First-principles data

r2SCAN predicts that an In atom (bonded to 6 O; 3.22 Å from the defect) at interstitial H (charge -1; as H on metal; nearest metals Zn at 1.7 Å, In at 2.0 Å, Zn at 2.7 Å, In at 2.8 Å and In at 3.2 Å) in a-In-Zn-O (cation ratio In:Zn = 2:1) (remark: not checked against measurements; a learned potential made the glass; usually not the lowest form at this charge; without the cell's charged background, about 0.2 eV higher per unit of positive charge; with the core hole its sign may differ) has an In 1s XPS binding energy shift (initial-state approximation) referenced to the mean of all In sites in the defect-free film of 0.05 eV and an initial-state ΔBE(In 1s) vs. the same atom without the defect of 0.09 eV.
HSE06 predicts that P on O's site in monoclinic HfO2 (P21/c) (on the O site with 4 Hf neighbours at a mean 2.20 Å, net spin 0 μB at charge +5 and 1 μB at charge +4, in a metastable form at charge +5) (remark: it has rearranged away from the named sites; one charge is never the lowest (negative U); an unsure charge correction) has a mass-weighted atomic displacement between the relaxed +5 and +4 charge states of 6.80 amu^½ Å and a peak atomic displacement for the +5/+4 charge-state pair of 0.87 Å.
DD-RSH-CAM predicts that Zr on the As site in As2Se3 (C2/m, no. 12) (at the 4i position with 6 Se nearest neighbours at 2.68 Å on average) has a shortest Zr–Se bond length, q = +1 of 2.61 Å, a Zr off-site displacement, q = +1 of 0.11 Å, a shortest Zr–Se bond length, q = -1 of 2.58 Å and a Zr off-site displacement, q = -1 of 0.14 Å.
r2SCAN gives an O atom (bonded to 2 In and 1 Zn; 2.95 Å from the defect) at an O vacancy (charge 0; the missing O was bonded to 1 In, 1 Ga and 2 Zn; nearest metals Ga at 1.6 Å, Zn at 1.8 Å, In at 2.2 Å, Zn at 2.6 Å and Ga at 3.5 Å) in InGaZnO4 (amorphous, low density, 5.53 g/cm³) (remark: not checked against measurements; a learned potential made the glass; with the core hole its sign may differ) an O 1s XPS binding energy shift (initial-state approximation) referenced to the mean of all O sites in the defect-free film of 0.21 eV and an initial-state ΔBE(O 1s) vs. the same atom without the defect of 0.13 eV.
r2SCAN gives a Ga atom (bonded to 5 O; 3.34 Å from the defect) at an O vacancy (charge +2; the missing O was bonded to 4 Ga; nearest metals Ga at 2.1 Å, Ga at 2.2 Å, Ga at 2.3 Å, Ga at 2.4 Å and Ga at 3.3 Å) in Ga2O3 with an amorphous structure (remark: such values missed their lab check; a learned potential made the glass) a C_Q (e²qQ/h) of ⁷¹Ga of -18.5 MHz and an asymmetry parameter of the nuclear quadrupole interaction of 0.63.
r²SCAN+rVV10//rev-vdW-DF2 gives CH2C(O)CHC(C)O(ads) → CH2C(O)CHCC(ads) + O(ads) on the Co(0001) surface (remark: the same calculation in rev-vdW-DF2 missed its lab check; its magnetic state may differ from rev-vdW-DF2's) a forward barrier E_a,fwd, referenced to the adsorbed reactant of 0.92 eV.
PBEsol gives aluminum- and titanium-doped Pca2_1 HfO2 with the two dopants on 12.5% and 6.25% of the cation sites respectively and 3.12% of the O sites vacant for charge compensation (zero stress, single Hf26Al4Ti2O62 SQS, single domain, axis 1 ∥ long axis, axis 3 ∥ P (fluorite reference)) (remark: not checked against measurements; the polar phase is strongly distorted) a d33,f (clamped film, along c) of -6.96 pm/V.
rev-vdW-DF2 predicts that incoming Cl atom adsorbed on Mo(110) with 8.0 Cl per nm² already on the surface (supercell area of 1.12 nm²) (remark: the layer rearranges into a higher form than its reference, and a lower one may exist) has a shortest Cl–Mo bond length between adsorbate and surface of 2.50 Å.
r²SCAN+rVV10 gives an O atom (bonded to C, and to Ru of the surface; one of 3 alike) of intact adsorbed W(CO)6 on pristine ruthenium (0001) substrate (areal coverage of 0.99 per square nanometer) (remark: at best metastable, as a reacted form is lower) a d(O–C) of 1.24 Å, a bond length between adsorbate O and surface Ru of 2.20 Å and a vertical position with respect to the top non-H surface atom prior to adsorption of 2.1 Å.
transition-state theory on HSE06-D3(BJ)//r²SCAN+rVV10 gives an inhibitor layer of pyridine (bound by pyridine → pyridine*) on amorphous SiO2 with 4.1 OH per nm² (1.45 nm² cell, 0.7 molecules per nm²) (remark: r2SCAN+rVV10 missed its lab check on layers' densities and losses; one patch of a glass that a learned potential made; the slab has a lower form; this layer may not form) a base-10 logarithm of the rate constant for desorption of the intact molecule in s⁻¹ at 150 °C of 2.5, a base-10 logarithm of the rate constant for desorption of the intact molecule in s⁻¹ at 250 °C of 5.3, a base-10 logarithm of the rate constant for desorption of the intact molecule in s⁻¹ at 350 °C of 7.1 and a base-10 logarithm of the rate constant for desorption of the intact molecule in s⁻¹ at 450 °C of 8.4.
RPBE + defect scattering theory predicts that Cr on Cu's site in Cu (Fm-3m) (remark: the functionals differ widely) has a residual resistivity per atomic percent in the dilute limit of 3.47 μΩ cm per at.%.
PBEsol on r²SCAN geometries predicts that Co migration by the vacancy mechanism in WC (P-6m2) (on W's site, paired with a vacancy of W) has a transition-state cobalt magnetic moment of 0.0 Bohr magnetons.
HSE06//r²SCAN+rVV10 predicts that bare β-Si3N4(10-10) (remark: a thin slab's edges, which may be those of its other face) has an E_VBM vs. vacuum level of -5.69 eV and an E_CBM (vs. vacuum) of -2.94 eV.
r²SCAN ΔSCF on r²SCAN+rVV10 geometries gives an F atom (in F6Mo; bonded to Mo, and to Al of the surface; one of 4 alike) of reacted MoF6 (turned into F6MoO (with O from the slab, on Al)) on a-Al2O3 with F coverage of 7.2 nm⁻² (areal coverage of 0.90 per square nanometer) (remark: its lab check passed, but had no case like this; one small patch, and a learned potential made the glass; the surface is metastable, as it has a lower form; other products may be lower) a F 1s core-electron binding energy (CEBE) from the adsorbate-free substrate's vacuum level on a scale anchored to one measured line of 692.62 eV.
scalar-relativistic r²SCAN predicts that an isolated neutral Hg–Tl atom pair (different orbitals for different spins, lowest state found) has an expectation value of the total spin-squared operator S² at r = 0.45 Å of 0.75, an expectation value of the total spin-squared operator S² at r = 0.5 Å of 0.75, an expectation value of the total spin-squared operator S² at r = 0.6 Å of 3.75, an expectation value of the total spin-squared operator S² at r = 0.7 Å of 0.76, an expectation value of the total spin-squared operator S² at r = 0.8 Å of 0.75 and an expectation value of the total spin-squared operator S² at r = 0.9 Å of 0.75.
LAK on r²SCAN geometries gives an O atom (bonded to 4 In; 2.70 Å from the defect) at interstitial H (charge +1; as a hydroxyl; nearest metals In at 2.7 Å, In at 2.7 Å, In at 2.8 Å, In at 3.1 Å and In at 3.3 Å) in In2O3 with an amorphous structure (remark: such values missed their lab check; a learned potential made the glass; includes a lasting rearrangement of the glass) a ¹⁷O NMR quadrupolar coupling parameter C_Q of 1.95 MHz.